Computed values

SiO2(101) (α-cristobalite, 4.9 OCH3/nm²), band of the O-C stretch of CH3 bonded to O (mixed with the Si-O stretch of O bonded to C and Si; 8 modes per cell), 1.6 nm² cell; r2SCAN+rVV10; mean length of the stretching bonds 1.427 Å; Cartesian force constant between the bond's two atoms (along the bond) 20.9 eV/Å²; share of the named motion in the band 67 %